First-principles data

Ti3Ta3Si4 (space group C2), neutral Ti-on-Ta antisite (6-fold site), 30-atom cell by DFT (PBEsol) (remark: doubtful: it relaxed to a cell whose proportions differ from the given one's by over 8%) => D(E) averaged from about 0.4 eV below to about 0.4 eV above EF 0.407 states/eV per atom
TiW2NbO8 (space group Pmm2, No. 25), Ta_W (site 2 of 2), 1 in 4 by DFT (PBEsol) => D(E) averaged from about 0.4 eV below to about 0.4 eV above EF 0.439 states/eV per atom